Simulation summary

crystal & space group & functional & ρ_calc [g cm⁻³] & energy relative to the most stable decomposition products [meV/atom] & lab value \\
\hline
sodium ferrite (NaFeO₂) & P6₃mc & r²SCAN+U & 4.31 & 17 & NaFeO2 (phase not stated): density 4.05 g/cm³ \\